compound, system, method, result
slab of Si0.5Ge0.5(100)-(2×1) with one Cl at each end of every surface dimer, "recoil ejection of Cl from the surface, kick 50° from the outward normal at a random open azimuth to the Cl atom, which has 1 Cl-Ge bond to the surface and is outermost, 1.22 nm² cell at 0 K, one trajectory after a recoil of 5.251 eV", r2SCAN molecular dynamics, kinetic energy of Cl along the surface normal at t = 16.89 fs 1.38 eV; kinetic energy of Cl along the surface normal at t = 39.75 fs 0.53 eV; kinetic energy of Cl along the surface normal at t = 69.73 fs 0.47 eV; kinetic energy of Cl along the surface normal at t = 102.16 fs 0.40 eV
"Si(100)-(2×1), with one Cl on each dimer atom", "recoil ejection of Cl from the surface, kick 50° from the outward normal at a random open azimuth to the Cl atom, which has 1 Cl-Si bond to the surface and is outermost, 1.18 nm² cell at 0 K, one trajectory after a recoil of 5.899 eV", r2SCAN molecular dynamics, kinetic energy of Cl along the surface normal at t = 16.68 fs 1.35 eV; kinetic energy of Cl along the surface normal at t = 39.2 fs 0.58 eV; kinetic energy of Cl along the surface normal at t = 68.08 fs 0.51 eV; kinetic energy of Cl along the surface normal at t = 99.98 fs 0.49 eV; kinetic energy of Cl along the surface normal at t = 129.4 fs 0.47 eV; kinetic energy of Cl along the surface normal at t = 162.96 fs 0.46 eV